| Formula | Symmetry | System | Theory | DOS within ~0.4 eV of E_F [states/eV per atom] |
|---|---|---|---|---|
| Y5Co2Si | Fmmm, No. 69 | Co-site Zn (Zn_Co) (site 1 of 2), 1 out of 8 | AM05 | 1.046 |
| ZrPd6Sb | P4/mmm, No. 123 | - | DFT (r2SCAN) | 0.416 |
| WIr7 | Fm-3m, No. 225 | neutral W-on-Ir antisite defect (W_Ir) (next to 12 Ir), calculated in a cell of 32 atoms | DFT (PBEsol) | 0.742 |
| SnGe6 | Imm2, No. 44 | Ge-site Al (Al_Ge) (site 2 of 7), 1 out of 24 | DFT (r2SCAN) | 0.132 |